DFT results

r²SCAN+rVV10 predicts that melt-quenched amorphous Ta2O5-SiO2-Al2O3 (38.7 mol% SiO2 and 4 mol% Al2O3, balance Ta2O5) (remark: a learned potential made the glass; this method failed its lab check; its conductivities tend to be low) has a thermal conductivity at 300 K from Allen-Feldman theory of 0.584 W/m·K and a D_th at 300 K of 0.293 mm²/s.

r²SCAN+rVV10 gives amorphous Si45N30C25 at 2.381 g/cm³ (remark: a learned potential made the glass; this method failed its lab check; its conductivities tend to be low) a thermal conductivity at 300 K from Allen-Feldman theory of 1.11 W/m·K and a D_th at 300 K of 0.623 mm²/s.

r²SCAN+rVV10 gives amorphous Si60Sr40 oxide (remark: a learned potential made the glass; this method failed its lab check; its conductivities tend to be low) a thermal conductivity at 300 K from Allen-Feldman theory of 0.613 W/m·K and a D_th at 300 K of 0.319 mm²/s.

r²SCAN+rVV10 predicts that melt-quenched amorphous TiO2-HfO2-PbO (31 mol% HfO2 and 8 mol% PbO, balance TiO2) (remark: a learned potential made the glass; this method failed its lab check; its conductivities tend to be low) has a thermal conductivity at 300 K from Allen-Feldman theory of 0.899 W/m·K and a D_th at 300 K of 0.352 mm²/s.